Task: estimate the ωB97X-D3(BJ) result for the reactant complex (RC) of the protolysis InF3(g) + HI(g) → InF2I(g) + HF(g) (singlet).
Answer: entropy with respect to the infinitely separated reactants (298 K, 1 bar) -109.7 J/(mol K) and net charge of the first reactant fragment from Hirshfeld population analysis -0.33 e

Q: What does HSE06 on r2SCAN geometries give for a Ga atom (bonded to 4 O; 3.60 Å from the defect) at interstitial H (charge +1; as a hydroxyl; nearest metals Ga at 2.4 Å, Zn at 2.7 Å, Zn at 2.9 Å, Zn at 2.9 Å and Ga at 3.1 Å) in low-density amorphous structure of InGaZnO4 at 5.24 grams per cubic centimetre (remark: such values missed their lab check; a learned potential made the glass; the sign means little, as η is near 1)?
A: The nuclear quadrupole coupling constant C_Q of ⁷¹Ga is -10.6 MHz.

Task: estimate the LDA on r2SCAN+rVV10 geometries result for a slab model of the tetragonal HfO2 (112) surface (P42/nmc, free-standing, 8 cation layers) (indexed on a 3.6 × 3.6 × 5.2 Å cell, with 3 HF taken up on each face per 36 Å² cell) (remark: not checked against measurements; it may have no barrier to the lower form; sensitive to the arrangement of H; only metastable).
Answer: absolute electrostatic potential energy difference between the vacuum regions on either side of the slab 0.00 eV

Q: What does RPBE + defect scattering theory give for a substitutional Hf dopant in iridium (Ir) (Fm-3m) (remark: spin-orbit coupling would change it)?
A: The residual resistivity increase per at.% of defects, dilute limit is 3.04 μΩ cm per at.%.

Task: estimate the r²SCAN result for an extra Zr atom in amorphous Ti37Al27C36 (relaxed from the largest voids, mean over sites) (remark: this method missed its lab check; a learned potential made the glass; the glass settled further at some sites; single hops understate the barrier to diffusion).
Answer: lowest single-hop migration barrier 1.51 eV and E_sol at the saddle point of the easiest hop, referenced to bulk Zr 0.63 eV

Task: estimate the B3LYP-D4/C-PCM result for the second intermediate in the aqueous cleavage of the Si-N bond of Si(NH2)2(OH)-NHSiH3 (a cluster model of silicon nitride) by H3PO4 (3 further explicit waters, etchant at 1 mol/L, associative path; at this point: adduct).
Answer: length of the Si–N bond to the leaving group 1.970 angstrom

Task: estimate the HSE result for substitutional N at the O site in a-InGaZnO with In:Ga:Zn = 1:4:1 (at an O site originally bonded to Ga at 1.82 Å, Ga at 1.83 Å, Zn at 2.02 Å) (remark: a learned potential made the glass; not checked against measurements, and a related check on crystals missed; a single hole may be bound too weakly; one site in one model).
Answer: (0/−) CTL below the CBM 0.53 eV and (0/−) CTL above the VBM 2.46 eV

Q: What does PBE0-D3(BJ) on r2SCAN+rVV10 geometries give for the reaction Si-N + HF → Si-F + H-N of one molecule with one Si-N bond in hydrogenated amorphous silicon carbonitride (a-SiCN:H, 39 at.% H, Si36N22C28H54 cell) (at one 1.76 Å bond picked for a low transition state, with the attacked Si bonded to 1 H, 1 N and 2 C, and the leaving N to 3 Si at angles of 106° and 117° to the bond) (remark: the glass is a bond-switching model; the highest of 2 saddles)?
A: The calculated transition-state band gap at Γ is 5.55 eV.

Task: estimate the PBEsol on rescaled r2SCAN geometries result for an isolated [110] wire in vacuum, 0.82 nm in diameter, of tungsten disilicide (WSi2) (I4/mmm) (18 atoms per repeat, as W6Si12) (remark: partly reconstructed from the ideal cut).
Answer: g(E_F), electronic density of states per atom at the Fermi level 0.647 states/(eV atom)

Task: estimate the HSE06+rVV10 on r2SCAN+rVV10 geometries result for one hafnium atom on an unsupported 1T-phase SnS2 monolayer with one sulfur vacancy on the upper side (remark: the same calculation in r2SCAN+rVV10 missed its lab check; may not be converged; the highest hop lies on one face, not in the crossing).
Answer: transition-state energy for penetration relative to the free atom -6.01 eV and energy of the penetration transition state referenced to the adatom on the pristine sheet 0.34 eV

Q: What does harmonic transition-state theory on RPBE//rev-vdW-DF2 give for SiH4(ads) → SiH3(ads) + H(ads) on Mo(110) at a Br precoverage of 3.6 nm⁻² (1.12 nm² cell)?
A: The log10 of the reactive sticking probability at 300 °C, assuming no blocking by the layer is 0.0.

Task: estimate the CCSD(T)//ωB97X-D3(BJ) result for the reaction Co(CO)(NO)(PH3)(g) + e⁻ → Co(CO)(NO)⁺(g) + PH3(g) + 2e⁻ (remark: not checked against measurements; some of this molecule's thresholds have a large triples correction).
Answer: 0 K thermochemical threshold energy 8.86 eV

Q: What does CCSD(T)//PBE0-D3(BJ) give for the gas-phase reaction Ti(OMe)3(OtBu) → Ti(OMe)3 + OtBu (remark: not checked against measurements)?
A: The reaction enthalpy for bond cleavage at 298 K is 414.1 kJ mol⁻¹.

Task: estimate the r²SCAN result for an O atom (bonded to 3 In; 3.55 Å from the defect) at interstitial H (charge +1; as a hydroxyl; nearest metals In at 2.7 Å, In at 2.7 Å, In at 2.8 Å, In at 3.1 Å and In at 3.3 Å) in In2O3 (amorphous) (remark: such values missed their lab check; a learned potential made the glass; includes a lasting rearrangement of the glass).
Answer: oxygen-17 quadrupolar coupling C_Q 5.51 MHz and EFG tensor asymmetry 0.19

Q: What does RPBE//rev-vdW-DF2 give for Rh2Si(0 1 1) (Pnma) (outer planes as cut: Si2/Si2/Rh2/Rh2 at depths of 0.0/1.0/1.1/2.1 Å, axes: 5.5 × 3.9 × 7.4 Å) (remark: not checked against measurements)?
A: The surface energy per unit area (at mid-range chemical potentials) is 2.04 J m⁻².

Task: estimate the B3LYP-D4/C-PCM result for SiF3-OSiF3 (SiO2 cluster model) + H2O at TS1 of aqueous Si-O bond cleavage (3 further explicit waters, in pure water, associative path; at this point: Si-O forms).
Answer: length of the Si–O bond to the leaving group 1.607 angstrom, imaginary frequency magnitude 53 cm-1, forming Si–O bond distance 2.546 angstrom and bond angle between the attacking and departing groups 78 °